Calculated properties

DFT-PBEsol run on monoclinic CrTiN₂ [Cm] finished: mean distance from the Ti site to its 6 nearest neighbours = 2.113 Å
mBEEF run on tetragonal TiCrFe₂Ir₂Al₂ [P4̄m2] (remark: not the ground state) finished: net moment = 0.26 μB per atom
PBEsol+DMFT run on hexagonal Ni₃N finished: calculated band gap = 0.00 eV
DFT-HSE06 run on tetragonal Ta₅VCr₂ [I4/mmm], (110) plane strained biaxially by +3% finished: density of states within about 0.2 eV of the Fermi level = 0.845 states/eV per atom, energy relative to the unstrained cell = 26.97 meV/atom, mean in-plane stress, positive in tension = 9.575 GPa